Calculated properties

Crystal  Space group  Case  Functional  Result
Ga2AlN3  Pm  Mg substituting for Al (site 2 of 2), 1 in 8  DFT-r2SCAN  lattice parameter a 5.470 angstrom; cell parameter along the b axis 3.160 angstrom; c 7.738 angstrom; mean distance between the dopant and its 4 nearest neighbours 2.043 angstrom; volumetric strain based on volume per atom 0.877 %
In6GaTe6Se  Cm  -  DFT-PBEsol  lattice parameter a 7.418 angstrom; cell parameter along the b axis 4.283 angstrom; c 24.73 angstrom